DFT-r2SCAN run on Cs2Sc6S9 (space group P-31m) finished: formation energy = -2.10 eV per atom